[r2SCAN+rVV10] Th2CeCs3Se6 in C2/m: computed bandgap energy = 0.00 eV
[r2SCAN meta-GGA] InLa3O3 in C2/m: C11 = 122 GPa, C12 = 63.7 GPa, C13 = 49.5 GPa, C22 = 135 GPa, C23 = 50.8 GPa, C33 = 112 GPa
[r2SCAN meta-GGA] SnHfNa2S4 in P2/m: convex hull distance ΔE_hull = 65 meV atom⁻¹, cohesive energy (E_coh) = 4.30 eV atom⁻¹, ρ_calc = 4.46 g/cc, ΔHf (incl. SOC) = -1.342 eV atom⁻¹
[r2SCAN+rVV10] Y6GeAs2Te3 in C2/m: Y 4d projected DOS at the Fermi level (states/eV per Y atom) = 0.55, Ge 4s projected DOS at the Fermi level (states/eV per Ge atom) = 0.003, Ge 4p projected DOS at the Fermi level (states/eV per Ge atom) = 0.097, As 4s projected DOS at the Fermi level (states/eV per As atom) = 0.003, As 4p projected DOS at the Fermi level (states/eV per As atom) = 0.059, Te 5s projected DOS at the Fermi level (states/eV per Te atom) = 0.003
[r2SCAN meta-GGA] Ca2Pd5Ga5 in Pmmm: ωp = 4.69 eV, RMS Fermi velocity = 6.37 ×10⁵ m/s, ρλ = 15.7 ×10⁻¹⁶ Ω m², ħω_p,min = 4.09 eV, maximum plasma frequency = 5.41 eV, resistivity–mean free path product along the best axis = 12.9 ×10⁻¹⁶ Ω m²
[r2SCAN+rVV10] La5AsS5 in C2/m: shear modulus = 34.3 GPa, tensile modulus = 88.0 GPa, negative ratio of transverse to axial strain = 0.28, ρ_calc = 4.95 g/cc, B = 66.7 GPa, universal anisotropic index = 1.6
[r2SCAN+U] Pu2ScBa3O9 in P3m1: number of electrons in occupied 5f states per Pu atom = 4.7, VBM-referenced center of mass of the occupied Pu 5f partial DOS = -1.73 eV, number of electrons in occupied 2p states per O atom = 4.9, VBM-referenced center of mass of the occupied O 2p partial DOS = -2.74 eV
[r2SCAN+rVV10 shifted to the HSE06 gap] PaCeBa2S6 in P21/c: static index of refraction (electronic only) = 2.16, high-frequency dielectric constant = 4.65, index of refraction n for 589 nm light = 2.22, birefringence Δn at long wavelengths = 0.012, refractive-index anisotropy at 589 nm = 0.013, Abbe number = 23
[r2SCAN+rVV10] Sr2Ca3Bi4 in P21/c: computed minimum vertical gap between the valence and conduction bands = 0.17 eV, computed Eg (with SOC) = 0.00 eV
[r2SCAN meta-GGA] BiInTi in Fddd: magnitude of CQ(In) = 536 MHz, highest nuclear quadrupole resonance frequency of indium = 83.3 MHz, principal EFG component Vzz at the Bi site = -60.3 ×10²¹ V/m², Bi quadrupolar asymmetry parameter ηQ = 0.60, magnitude of CQ(Bi) = 616 MHz, highest nuclear quadrupole resonance frequency of bismuth = 99.6 MHz
[r2SCAN+rVV10] C6H20Cl4N4 in C2/m: principal EFG component Vzz at the N site = 2.27 ×10²¹ V/m², N quadrupolar asymmetry parameter ηQ = 0.09, magnitude of CQ(N) = 1.12 MHz, highest nuclear quadrupole resonance frequency of nitrogen = 0.865 MHz
[r2SCAN meta-GGA] Pd4La11Ge6 in C2/m: number of electrons in occupied 5d states per La atom = 2.0, occupied La 5d band centre relative to EF = -1.78 eV, number of electrons in occupied 4f states per La atom = 0.2, occupied La 4f band centre relative to EF = -1.49 eV, number of electrons in occupied 4d states per Pd atom = 9.2, occupied Pd 4d band centre relative to EF = -3.46 eV